Compound; Symmetry; Method; Theoretical density [g/cm^3]; Energy relative to the most stable decomposition products [meV atom⁻¹]; E_coh per atom [eV per atom]
antiperovskite lithium oxybromide; Pm-3m, No. 221; DFT (r2SCAN); 3.14; 40; 3.63